Simulation summary

At the ωB97M-V//ωB97X-D3(BJ) level, gaseous NbO(OMe)3 (name: trimethoxooxoniobium) shows a Nb 4d AO contribution to the excess-electron MO (optimized anion) of 62 %, an O 2p AO contribution to the excess-electron MO (optimized anion) of 17 %, a Nb 5s AO contribution to the excess-electron MO (optimized anion) of 16 % and a r$_{rms}$ of the extra electron's orbital in the relaxed anion of 1.7 Å.
According to ωB97M-V//ωB97X-D3(BJ), gaseous NbOBr2 (name: dibromooxoniobium) has a Nb 4d AO contribution to the excess-electron MO (optimized anion) of 81 %, a Br 4p AO contribution to the excess-electron MO (optimized anion) of 15 % and a r$_{rms}$ of the extra electron's orbital in the relaxed anion of 1.6 Å.
According to ωB97M-V//ωB97X-D3(BJ), gaseous NbO(NH2) (name: amidooxoniobium) (remark: a ground state's spin is unsure) has a Nb 4d AO contribution to the excess-electron MO (optimized anion) of 51 %, a Nb 5s AO contribution to the excess-electron MO (optimized anion) of 26 %, an O 2p AO contribution to the excess-electron MO (optimized anion) of 5 %, a share of the attached electron's orbital in the relaxed anion not accounted for by the isolated atoms' occupied shells of 15 % and a r$_{rms}$ of the extra electron's orbital in the relaxed anion of 1.9 Å.
At the ωB97M-V//ωB97X-D3(BJ) level, gaseous NbMe2 (name: dimethylniobium) (remark: a ground state's spin is unsure) shows a Nb 4d AO contribution to the excess-electron MO (optimized anion) of 94 %, a H 1s AO contribution to the excess-electron MO (optimized anion) of 5 % and a r$_{rms}$ of the extra electron's orbital in the relaxed anion of 1.4 Å.
At the ωB97M-V//ωB97X-D3(BJ) level, gaseous NbO2(OH) (name: hydroxodioxoniobium) shows a Nb 4d AO contribution to the excess-electron MO (optimized anion) of 47 %, a Nb 5s AO contribution to the excess-electron MO (optimized anion) of 34 %, an O 2p AO contribution to the excess-electron MO (optimized anion) of 8 %, a share of the attached electron's orbital in the relaxed anion not accounted for by the isolated atoms' occupied shells of 10 % and a r$_{rms}$ of the extra electron's orbital in the relaxed anion of 1.7 Å.
According to ωB97M-V//ωB97X-D3(BJ), gaseous Nb(SH)5 (name: pentakis(sulfanyl)niobium) has a Nb 4d AO contribution to the excess-electron MO (optimized anion) of 82 %, a H 1s AO contribution to the excess-electron MO (optimized anion) of 7 %, a S 3p AO contribution to the excess-electron MO (optimized anion) of 5 % and a r$_{rms}$ of the extra electron's orbital in the relaxed anion of 1.6 Å.
At the ωB97M-V//ωB97X-D3(BJ) level, gaseous Nb(O)Me (name: methyloxoniobium) (remark: a ground state's spin is unsure) shows a Nb 4d AO contribution to the excess-electron MO (optimized anion) of 45 %, a Nb 5s AO contribution to the excess-electron MO (optimized anion) of 26 %, an O 2p AO contribution to the excess-electron MO (optimized anion) of 5 %, a C 2p AO contribution to the excess-electron MO (optimized anion) of 4 %, a share of the attached electron's orbital in the relaxed anion not accounted for by the isolated atoms' occupied shells of 18 % and a r$_{rms}$ of the extra electron's orbital in the relaxed anion of 2.1 Å.
According to ωB97M-V//ωB97X-D3(BJ), gaseous NbH4 (name: niobium tetrahydride) has a Nb 4d AO contribution to the excess-electron MO (optimized anion) of 99 % and a r$_{rms}$ of the extra electron's orbital in the relaxed anion of 1.3 Å.
According to ωB97M-V//ωB97X-D3(BJ), gaseous NbF4Cl (name: chlorotetrafluoroniobium) has a Nb 4d AO contribution to the excess-electron MO (optimized anion) of 67 %, a F 2p AO contribution to the excess-electron MO (optimized anion) of 15 %, a Cl 3p AO contribution to the excess-electron MO (optimized anion) of 8 %, a share of the attached electron's orbital in the relaxed anion not accounted for by the isolated atoms' occupied shells of 9 % and a r$_{rms}$ of the extra electron's orbital in the relaxed anion of 1.4 Å.
At the ωB97M-V//ωB97X-D3(BJ) level, gaseous NbMe3 (name: trimethylniobium) shows a Nb 4d AO contribution to the excess-electron MO (optimized anion) of 92 %, a H 1s AO contribution to the excess-electron MO (optimized anion) of 6 % and a r$_{rms}$ of the extra electron's orbital in the relaxed anion of 1.4 Å.
At the ωB97M-V//ωB97X-D3(BJ) level, gaseous NbF5 (name: niobium pentafluoride) shows a Nb 4d AO contribution to the excess-electron MO (optimized anion) of 68 %, a F 2p AO contribution to the excess-electron MO (optimized anion) of 22 %, a share of the attached electron's orbital in the relaxed anion not accounted for by the isolated atoms' occupied shells of 10 % and a r$_{rms}$ of the extra electron's orbital in the relaxed anion of 1.3 Å.
According to ωB97M-V//ωB97X-D3(BJ), gaseous Nb(NtBu)H3 (name: (tert-butylimido)trihydridoniobium) has a Nb 4d AO contribution to the excess-electron MO (optimized anion) of 84 %, a H 1s AO contribution to the excess-electron MO (optimized anion) of 7 %, a share of the attached electron's orbital in the relaxed anion not accounted for by the isolated atoms' occupied shells of 4 % and a r$_{rms}$ of the extra electron's orbital in the relaxed anion of 1.5 Å.
At the ωB97M-V//ωB97X-D3(BJ) level, gaseous Nb(NEt2)3 (name: tris(diethylamido)niobium) shows a Nb 4d AO contribution to the excess-electron MO (optimized anion) of 90 % and a r$_{rms}$ of the extra electron's orbital in the relaxed anion of 1.5 Å.